Calculations on two-step thermal ALD of Ru on Ru(10-11), with a ruthenocene dose followed by an O2 dose (doses: 10 Pa for 2 s then 100 Pa for 10 s, with 5 s purges) with a mean-field microkinetic model on RPBE//rev-vdW-DF2 (worse than guessing on published processes) (remark: this model missed its lab check; the model has no sink for the precursor's carbon, so any that stays limits growth; saturation is unsure, as dense layers rebuild the surface; etching; that may be false, as this functional puts deposition too far uphill; etching may be this functional's error) yield a net growth per cycle of ruthenium at a deposition temperature of 400 °C of -0.65 atoms/nm².